Simulation summary

r2SCAN+rVV10 predicts that MgSnN (space group C2/m) has a daylight through a 10 nm film of 49 %.
r2SCAN+SOC predicts that electrons in the conduction band of Bi2SSr4 (space group Cmce, #64) (remark: The undoped crystal's own electrons and holes change the coefficient by 10 μV/K or more up to 10¹⁸ per cm³ at 900 K, and the second set's often at heavier doping and lower temperature too. Those values hang on the gap, and on giving electrons and holes the same relaxation time. r2SCAN usually makes a gap too narrow. HSE06 gives these bands a gap of 0.62 eV) has a highest power factor over relaxation time (300 K) of 2.4 ×10¹⁰ W/(m K² s).
r2SCAN+rVV10 predicts that MgMoTeO6 (space group P21212) has a rms displacement along one axis at 298 K (Mg) of 0.085 Å, a rms displacement along one axis at 298 K (Mo) of 0.082 Å, a rms displacement along one axis at 298 K (Te) of 0.072 Å and a rms displacement along one axis at 298 K (O) of 0.102 Å.
r2SCAN+U predicts that CrIrO6Y (space group P-31c, #163) has a field gradient Vzz (Ir) of 6.20 ×10²¹ V/m², a field gradient's asymmetry (Ir) of 0.00, a quadrupole coupling size (Ir) of 122 MHz and a highest NQR line (Ir) of 61.2 MHz.
r2SCAN+SOC predicts that V7Al (space group R-3m) has a magnetic anisotropy constant of 0.0099 MJ/m³ and a magnetic anisotropy energy of 0.0010 meV per magnetic atom.
r2SCAN with HSE06 band edges gives Tb on Ba's site in BaGa2Si2O8 (space group C2/c) (in the growth that favours it most) a formation energy with Fermi level at valence band top (charge +1) of -1.93 eV.
DFT (r2SCAN) gives Ge2La3 (space group P4/mbm, #127) a states at the Fermi level per eV per atom of its element (La 5d) of 0.68.
r2SCAN+SOC gives SrCa2Ni9 (space group R-3m) a magnetic anisotropy constant of 0.24 MJ/m³, a magnetic anisotropy energy of 0.029 meV per magnetic atom, a magnetic anisotropy field of 2.9 T, a magnetic hardness parameter of 2.68 and a bound on the energy product of 8 kJ/m³.
r2SCAN+SOC gives Cu2MnNi (space group I-4m2, #119) a magnetic anisotropy constant of 0.094 MJ/m³, a magnetic anisotropy energy of 0.014 meV per magnetic atom, a magnetic anisotropy field of 0.22 T, a magnetic hardness parameter of 0.32 and a bound on the energy product of 150 kJ/m³.
DFT (r2SCAN) predicts that BiF8Ra2 (space group Imm2, #44) has a volume of 16 Å³ per atom.
r2SCAN+SOC gives Co3Ir3Ta2 (space group Pmmm, #47) a magnetic anisotropy constant of 1.12 MJ/m³ and a magnetic anisotropy energy of 0.25 meV per magnetic atom.
HSE06+SOC gives CuLaMg2S4 (space group Cmcm, #63) a undoped Seebeck coefficient (900 K) of -492 μV/K.
DFT (r2SCAN) predicts that MgTiZr (space group Cmcm, #63) (remark: The state that began with all its spins parallel has lost its moments, and lies 5.9 meV per spin above this order in r2SCAN, which is far less than parallel spins do in the model. So its spins don't follow the model, and none of these values can be relied on) has a Neel temperature of 111 K.
r2SCAN+rVV10 gives PdSO3 (space group P21/m) (at 300 K) a median lifetime (heat carriers along the best direction) of 6.3 ps.
r2SCAN+U predicts that F6MnPd (space group R-3, #148) has a distance to the next valence band of its spin of 0.02 eV.
DFT (r2SCAN) predicts that Ir-193 Moessbauer spectrometry of IrPdRh6 (space group C2/m, #12) has a quadrupole splitting (Ir) of -0.26 mm/s, a field gradient Vzz (Ir) of -1.67 ×10²¹ V/m² and a field gradient's asymmetry (Ir) of 0.29.
DFT (r2SCAN) predicts that BaIrSnZn2 (space group P4/mmm, #123) has a field gradient Vzz (Ir) of 7.35 ×10²¹ V/m² and a field gradient's asymmetry (Ir) of 0.00.
DFT (r2SCAN) predicts that AuCu2Sb8Y4 (space group I-42m, #121) has a bulk over shear modulus of 3.09.
hybrid DFT (HSE06) predicts that a random mixed crystal of ZnSi0.875Sn0.125As2 (space group I-42d, #122) has a theoretical gap bowing of 0.30 eV.
r2SCAN+rVV10 shifted to the HSE06 gap predicts that RbLuNiS3 (space group P21/m) has a direct absorption at 589 nm of 5.3 per μm.
r2SCAN with HSE06 band edges gives a zirconium interstitial (Zr_i) in cubic BaO3Zr (space group Pm-3m, #221) (in the growth limit that most favours this defect) a formation energy with Fermi level at valence band top (charge +4) of -9.13 eV, a formation energy with Fermi level at valence band top (charge +3) of -5.29 eV, a formation energy with Fermi level at valence band top (charge +2) of -1.32 eV and a formation energy with Fermi level at valence band top (charge -2) of 15.43 eV.
DFT (r2SCAN) gives Ir2Sr3Zn3 (space group Cmcm, #63) a field gradient Vzz (Ir) of 11.0 ×10²¹ V/m², a field gradient's asymmetry (Ir) of 0.95, a quadrupole coupling size (Ir) of 216 MHz and a highest NQR line (Ir) of 123 MHz.
r2SCAN with HSE06 band edges gives fluorine replacing oxygen (F_O) in cubic MgO2 (reservoirs: phases into which the host would decompose) (remark: further charges may be stable) a formation energy with Fermi level in mid gap of 0.61 eV.
r2SCAN+rVV10 gives Cu2HgSe3SnTe (space group Cm, #8) a quadrupole coupling size (Hg) of 28.7 MHz and a highest NQR line (Hg) of 14.9 MHz.